Simulation summary

With the learned potential PET-MAD, we obtain for Hf2N2Te in Immm a height above the crystal of the lowest other structure found, as a learned potential alone relaxes both of -14 meV per atom.